Simulation summary

[rev-vdW-DF2] gaseous ZnC14H24N2S4, the monomer of Zn2(C7H12NS2)4 (C7H12NS2 has SMILES S=C([S-])N1CCCCCC1), from the crystal with space group P21/c, 2 formula units per primitive cell: magnitude of the molecular dipole = 0.75 D
[rev-vdW-DF2] gaseous Ag(C10H10F7O2)(PEt3) (C10H10F7O2 has SMILES CC(C)(C)C(=O)C=C([O-])C(F)(F)C(F)(F)C(F)(F)F), from the crystal with space group Pbcn, 8 formula units per primitive cell: magnitude of the molecular dipole = 7.59 D, harmonic frequency of the softest vibrational mode = 7 1/cm, mean bond length ⟨d(Ag–O)⟩ = 2.243 Å, mean bond length ⟨d(Ag–P)⟩ = 2.301 Å
[DFT (r2SCAN)] N_O in low-density a-InGaZnO4 (4.75 g/cm³), O site with Zn–O = 2.06 Å and In–O = 2.07, 2.09 Å before defect formation (remark: a learned potential made the glass; not checked against measurements, and a related check on crystals missed; one site in one model): ε(−/+) − Ev = 0.37 eV
[B2GP-PLYP-D3(BJ)//ωB97X-D3(BJ)] the gas-phase dissociative ionization e⁻ + Ru(MeCp)(NH2) → Ru(MeCp) + NH2⁺ + 2 e⁻ (remark: not checked against measurements): minimum energy thermochemically required for the reaction at 0 K = 15.15 eV
[harmonic transition-state theory on optB88-vdW//rev-vdW-DF2] reaction AlH2(acac)* → AlH(acac)* + H* on Al/Co-terminated CoAl(110), acac: acetylacetonate (remark: the same calculation in rev-vdW-DF2 missed its lab check on barriers): log10 of the reverse rate coefficient in s⁻¹ per surface site at 300 °C, for unit coverages of the reacting species = 12.1, log10 of the reactive uptake coefficient per gas-surface collision at T = 300 °C = 0.0
[DFT (r2SCAN)] a-In–Ga–Zn–O with cation ratio In:Ga:Zn = 2:1:1, O atom (bonded to 3 In and 1 Zn; to 2 In and 2 Zn without the defect; 2.60 Å from the defect) at interstitial H (charge +1; as a hydroxyl; nearest metals Zn at 2.4 Å, In at 2.6 Å, Zn at 2.6 Å, Ga at 2.7 Å and In at 2.8 Å) (remark: not checked against measurements; a learned potential made the glass; includes a lasting rearrangement of the glass; without the cell's charged background, about 0.2 eV higher per unit of positive charge; with the core hole its sign may differ): initial-state chemical shift of the O 1s binding energy from its mean in the defect-free film = -0.58 eV, initial-state O 1s core-level binding energy shift relative to the same atom in the defect-free structure = -0.42 eV
[hybrid DFT (HSE06)] alpha-quartz silicon dioxide, oxygen vacancy defect (Vac_O), total spin moment of 1 μB in the +1 charge state and 0 μB in the 0 charge state, with a metastable structure in the +1 charge state (remark: one charge is never the lowest (negative U); such energies were too low in their lab check): vertical emission energy for recombination of a conduction band electron with the defect in charge state +1 = 4.00 eV, vertical photoionization energy for hole emission from charge state +1 = 3.83 eV
[DFT-PBEsol] Ti at the Σ3 (112)[1-10] symmetric tilt grain boundary in fcc Cu, one solute atom per 0.63 nm² (remark: only its sign in r2SCAN was checked against measurements): Δ(2γ_int) per solute atom in the Rice-Wang model, solute in the as-cleaved position (negative = embrittling) = 0.33 eV
[DFT (r2SCAN)] amorphous In2O3, In atom (bonded to 5 O; 2.72 Å from the defect) at an O vacancy (charge +2; the missing O was bonded to 3 In; nearest metals In at 2.2 Å, In at 2.6 Å, In at 2.7 Å, In at 3.4 Å and In at 3.7 Å) (remark: not checked against measurements; a learned potential made the glass; includes a lasting rearrangement of the glass; without the cell's charged background, about 0.2 eV higher per unit of positive charge; with the core hole its sign may differ): initial-state chemical shift of the In 1s binding energy from its mean in the defect-free film = 0.41 eV, initial-state In 1s core-level binding energy shift relative to the same atom in the defect-free structure = 0.30 eV
[transition-state theory on optB88-vdW//r²SCAN+rVV10] a-WO3 surface (4.1 OH nm⁻²) representing the native oxide of tungsten, reaction O-H* + HfCl4 → O-HfCl3* + HCl at a full inhibitor layer of bis(dimethylamino)dimethylsilane (bound by SiMe2(NMe2)2 + 2 H* → SiC4H13N* + C2H7N; 2.0 per nm²), less one molecule per cell,, 1.46 nm² supercell, gas pressure 10 Pa (remark: not checked against measurements; an unconfirmed saddle; one patch of a glass that a learned potential made; with estimated vibrations): log10(net TOF / s⁻¹) at 150 °C, without competing reactions = 4.1, log10(net TOF / s⁻¹) at 250 °C, without competing reactions = 4.1, log10(net TOF / s⁻¹) at 350 °C, without competing reactions = 4.1
[RPBE//rev-vdW-DF2] Al(N(CH3)2)3 adsorbed on Al-terminated γ-TiAl(110) (remark: the same calculation in rev-vdW-DF2 missed its lab check on binding energies): harmonic ΔG_ads at 200 °C, 10 Pa = 0.53 eV, harmonic ΔG_ads at 300 °C, 10 Pa = 0.85 eV, harmonic ΔG_ads at 400 °C, 10 Pa = 1.17 eV
[PBE0-D3(BJ)] gaseous Sn(OEt)4: dipole moment of the molecule, μ = 0.01 D, HOMO energy level = -7.68 eV, calculated energy difference between the LUMO and the HOMO = 6.63 eV, E_ZPE = 736.0 kJ/mol, standard molar entropy at 298 K = 598 J/(mol K), harmonic wavenumber of the strongest infrared band = 1128 1/cm
[HSE06 on r²SCAN geometries] a-In–Ga–Zn–O with cation ratio In:Ga:Zn = 1:1:2, O atom (neighbours Zn at 1.97 Å (which has 3 O), Zn at 2.03 Å (4 O), In at 2.17 Å (5 O), In at 2.43 Å (4 O); 3.01 Å from the defect) at an O vacancy (charge +1; the missing O was bonded to 1 In and 2 Zn; nearest metals Zn at 1.9 Å, In at 2.0 Å, Zn at 2.4 Å, Zn at 2.8 Å and In at 3.4 Å) (remark: a learned potential made the glass; this form is never the stable one in HSE06): integrated s spin density within the atom's PAW sphere = 0.009 electrons, p spin population ρp inside the atom's PAW sphere = 0.063 electrons
[DFT-PBEsol] wurtzite aluminium nitride in P63mc, titanium substituting for aluminum (Ti_Al), neutral charge state with 1 unpaired electron (remark: the force constants are rough; sensitive to a small gap between the defect's levels): Ti–N stretching force constant for the nearest N atom = 11.9 eV/Å², bond-stretching force constant between titanium and each of its 2nd to 3rd closest nitrogen atoms = 7.2 eV/Å², k_stretch(Ti–N) for the 4th nearest N = 6.9 eV/Å²
[scalar-relativistic Hartree-Fock] neutral B atom interacting with a neutral Au atom in vacuum, ΔE = E_pair − ΣE_atom, lowest electronic state identified (remark: not checked against measurements): pair potential V(r) at r = 0.2 Å = 6265.5 eV, pair potential V(r) at r = 0.25 Å = 3860.2 eV, pair potential V(r) at r = 0.3 Å = 2539.1 eV, pair potential V(r) at r = 0.35 Å = 1724.6 eV, pair potential V(r) at r = 0.4 Å = 1202.1 eV, pair potential V(r) at r = 0.45 Å = 861.6 eV
[r²SCAN+rVV10] hydrogen-passivated Si(100)-2×1 surface with a single H on every dimer atom, C atom (in COS; bonded to O and S, and to Si of the surface) of reacted COS (inserted into a surface Si-Si bond), surface coverage 0.85 nm⁻² (remark: other products may be lower): r(C-O) = 1.20 Å, r(C-S) = 1.82 Å, distance from adsorbate C to the bonded surface Si atom = 1.94 Å, height above the topmost non-hydrogen atom of the adsorbate-free surface = 1.7 Å